Calculated properties

CO2 adsorbed on bare rutile-phase SnO2(110), coverage 0.78 × 10¹⁴ cm⁻², molecular state / HSE06-D3//r²SCAN+rVV10 (remark: depends on the slab's thickness) / Ead (negative values indicate attraction to the surface) -0.80 eV
an extra Bi atom in amorphous Cu50Ta50, relaxed from the largest voids, mean over sites / PBEsol on r²SCAN geometries (remark: not checked against measurements; a learned potential made the glass) / formation energy in the Bi-rich limit (bulk Bi reference) 1.64 eV